compound, case, functional, remark, "segregation energy, E_seg, with respect to the most stable bulk site in Ir (negative for attraction) [eV]"
Nb migration along the fcc Ir Σ11 (113)[1-10] symmetric tilt GB, -, r2SCAN, this method missed its lab check, -0.09
Al atom migration along the coincidence-matched Ir(111)/TiN(111) heterointerface with Ti-terminated TiN, "coincidence-site match of 16:13 surface cells, θ = 13.9°, TiN strain 0.8%, 0.8%", RPBE, "the same calculation in r2SCAN missed its lab check; an idealized interface; metastable, as the host can rebuild around the defect", -0.05